DFT results

| crystal | case | method | remark | shortest C-F bond distance [Å] | C-F bond length (max) [Å] | bonded C–C distance [Å] | vertical distance above the highest heavy atom of the adsorbate-free surface [Å] |
|---|---|---|---|---|---|---|---|
| hydroxylated hexagonal La₂O₃(0001) (10.0 OH/nm²) | C atom (bonded to 3 F and C; one of 2 alike) of intact adsorbed hexafluoroacetylacetone (enol), adsorption density 0.83 nm⁻² | r2SCAN+rVV10 | one of several forms of this termination; the surface is metastable, as it has a lower form; a bond of the surface opens | 1.33 | 1.37 | 1.55 | 2.2 |